According to r2SCAN+U, Li3Fe2O5 (lithium iron oxide) [P-1] has an atomic volume of 8.7 A^3/atom.
At the DFT (r2SCAN) level, NaGa2H7 (sodium gallium hydride) [C2] shows a G of 4.4 GPa and a Young's modulus of elasticity of 10 GPa.